Calculated properties

Task: estimate the RPBE result for boron interstitial at the coincident-site interface joining Al3Sc(111) to the O-terminated α-quartz-type SiO2(0001) face (one solute atom per 0.87 nm², matched at 3:4 surface cells, rotated by 30°, SiO2 strained by 1.7% and 1.7%) (remark: the same calculation in r2SCAN missed its lab check; an idealized interface, with no sites tried inside the SiO2; the partner has distorted; depends on the coverage, as the displaced atoms near their own image; the fracture surfaces are metastable; may depend strongly on the coverage; a lower structure may exist; the conductor would break within itself first; the bare oxygen-rich face may have a lower form).
Answer: Rice-Wang change in the work of separation per solute atom (negative if embrittling) (solute on the Al3Sc fracture surface) 0.73 eV

Q: What does a mean-field microkinetic model on r2SCAN+rVV10//rev-vdW-DF2 (worse than guessing on published processes) give for thermal ALD of Mo5Si3 on Si-terminated Mo5Si3(110) from Mo((CH3)3CN)2(N(CH3)2)2, then SiH3CH3 (doses: 10 Pa for 2 s then 100 Pa for 10 s, with 5 s purges) (remark: this model missed its lab check; growth from the precursor alone may be false; the model has no sink for the precursor's carbon, so any that stays limits growth; no growth of Mo5Si3, with solid Si3N4 favoured; that may be false, as this functional puts deposition too far uphill; not yet steady)?
A: The net Mo growth per cycle (400 °C) is 0.036 atoms/nm² and the net Si growth per cycle (400 °C) is 0.071 atoms/nm².

Q: What does HSE06 ΔSCF give for a Si atom (bonded to 3 C at 1.86 to 1.97 Å; 1.8 Å from the defect's centre; 7.1 Å into the 4H-SiC from the interface) at a C vacancy (charge 0; 6.9 Å into the 4H-SiC from the interface) in a stack of SiO2 on (11-20) 4H-SiC (remark: atoms' shifts narrowly missed their lab check; one small model of the interface; the frozen core made Si's shifts 12% too large in test molecules)?
A: The core-level Si 2p binding-energy shift (relative to the mean line inside the 4H-SiC without the defect) is -0.42 eV.

Task: estimate the HSE06 on r2SCAN geometries result for an O atom (bonded to 1 Ga and 2 Zn; 2.68 Å from the defect) at an O vacancy with one H 3.4 Å away (charge +1; as H on metal; the missing O was bonded to 2 Ga and 1 Zn; the metals nearest to the vacant site are Ga at 1.7 Å, Ga at 2.0 Å, Zn at 2.1 Å, Ga at 3.3 Å and Zn at 3.4 Å) in amorphous Ga-Zn-O with Ga:Zn = 2:1 (remark: such values missed their lab check; a learned potential made the glass).
Answer: quadrupole coupling C_Q of ¹⁷O 5.53 MHz

Q: What does ωB97M-V/C-PCM//B3LYP-D4 give for acid hydrolysis of the Sc–O bond in the Sc2O3 cluster model Sc(OH)2(H2O)-OSc(OH)2(H2O) by aqueous H3O⁺ (3 further explicit waters, etchant at 1 mol/L, hydrolysis) (remark: this method missed its lab check; the metal has fewer neighbors than in many solids, so may react far more easily than its film; the metal may hold too few waters; ωB97M-V's barriers on metals are below measured ones; forms with a further bridge, which can be much lower, were left out)?
A: The Gibbs energy barrier at 25 °C (largest rise from the reactants or any minimum reached first) is 48.9 kJ/mol and the log10 of the Eyring rate per bond in s⁻¹ (25 °C, 1 mol/L of etchant) is 4.2.

Task: estimate the RPBE//rev-vdW-DF2 result for the surface reaction SiHCl3_ad → SiCl3_ad + H_ad on Si-terminated Mo3Si(110) in the presence of 11.8 coadsorbed N per nm² (1.35 nm² cell) (remark: the surface itself rearranges; the layer rearranges into a lower form than its reference; the layer rearranges into a higher form than its reference, and a lower one may exist; the layer has a lower arrangement that the search missed; counts from the reactant's rearranged layer; may include a further rebuilding of the surface).
Answer: reverse activation barrier from the separately adsorbed products 1.98 eV

Task: estimate the RPBE//rev-vdW-DF2 result for SiH3SiH2 adsorbed on the Ru(10-15) surface precovered with 8.9 × 10^14 O atoms/cm² (1.35 nm² cell) (remark: the same calculation in rev-vdW-DF2 missed its lab check on clean surfaces; the layer rearranges into a higher form than its reference, and a lower one may exist; an adsorbate has partly split; an adsorbed state may be short-lived; the search may have missed a lower arrangement of the layer).
Answer: formation energy (against SiH4(g) and H2(g)) -0.59 eV and change in adsorption energy from the clean surface (positive if weaker) 2.32 eV

Q: What does rev-vdW-DF2//r2SCAN+rVV10 give for the etch step (*N)2(*NH)SiH + HF(g) → (*N)2(*NH)SiF + H2(g) (HF replacing H) on β-Si3N4(0001) with 6.0 Si-H and 6.0 NH per nm² (1.50 nm² cell) (remark: r2SCAN+rVV10 missed its lab check on barriers)?
A: The activation barrier (from the adsorbed state) is 1.56 eV, the transition-state energy (relative to the separated reactants) is 1.08 eV and the reverse barrier (from the adsorbed products) is 2.64 eV.